Computed values

Formula & Case & Functional & Remark & Result \\
\hline
Al-O bond breaking by aqueous H₂O₂ in the Al(OH)₂(H₂O)-OSi(OH)₃ cluster model of Al silicate without splitting the etchant's O-O bond & 3 further explicit waters, etchant at 1 mol/L, a path on which the metal first binds the new group & ωB97M-V/C-PCM//B3LYP-D4 & this method missed its lab check; the change with temperature is unreliable; the metal has fewer neighbors than in many solids, so may react far more easily than its film; the metal may hold too few waters; ωB97M-V's barriers on metals are below measured ones; forms with a further bridge, which can be much lower, were left out & log10(k_Eyring/s⁻¹) per bond at 80 °C with 1 mol/L etchant 4.0 \\
neon–chlorine neutral-atom pair in isolation & lowest electronic state found, head-on collision, by centre-of-mass energy & scalar-relativistic Hartree-Fock & not checked against measurements & closest-approach distance at 1 eV 2.052 Å; closest-approach distance at 3 eV 1.748 Å; closest-approach distance at 10 eV 1.395 Å; closest-approach distance at 30 eV 1.059 Å; closest-approach distance at 100 eV 0.785 Å; closest-approach distance at 300 eV 0.583 Å \\